Calculated properties

PBEsol+D3(BJ) run on rhombohedral As₄B₄InN (R3m, No. 160) finished: enthalpy of formation = -0.1 eV/atom
DFT-HSE06 run on tetragonal AgAu₅ (P4/mmm, No. 123) (remark: doubtful: it includes the strain energy of another functional's geometry) finished: enthalpy of formation = 0.0 eV/atom
r2SCAN+rVV10 run on orthorhombic O₅SeY₂ (Aem2, No. 39) finished: enthalpy of formation = -2.8 eV/atom
SevenNet-l3i5 (machine-learned potential) run on cubic AlCuNbRu (F4̄3m, No. 216) finished: enthalpy of formation = -0.4 eV/atom